FePb [P6/mmm] by DFT-HSE06 (remark: without LO-TO splitting) → highest zone-center phonon 225 cm-1
HfZrCSe [R3m] by DFT-r2SCAN → volume 16.1 Å³/atom
NiAs-type SnPt, -1.5% biaxial strain in the (0001) plane by HISS → lowest optical phonon at the zone centre (negative if imaginary) 89.08 cm⁻¹
CaLaSi2 [Amm2] by DFT-HSE06 → computed band gap 0.00 eV
lutetium pyrogermanate (Lu2Ge2O7) [C2/m, No. 12] by r2SCAN+D3(BJ) (remark: doubtful) → hole mass (harmonic mean over directions) 2.713 m_e
LiTeO3F [C2/m, No. 12] by rVV10 → bulk modulus 22 GPa
Ag3H2F [I4/mmm, No. 139] by vdW-DF → formation energy -0.24 eV/atom
ZnLu2Mg [P4/mmm, No. 123] by DFT-PBEsol (remark: without LO-TO splitting) → highest zone-center phonon 223 cm-1
InTlCl3 [R3, No. 146] by DFT-HSE06 → computed smallest direct gap 3.060 eV
HfTiGe2C4 [P3m1] by DFT-PBEsol (remark: doubtful) → mean electronic relative permittivity 13.00, long-wavelength refractive index (mean over directions) 3.606
IrAgSn4 [P4/mmm] by HISS → computed band gap 0.00 eV
CsKCd2SPo2 [Cm] by DFT-r2SCAN → volume 37.5 Å³/atom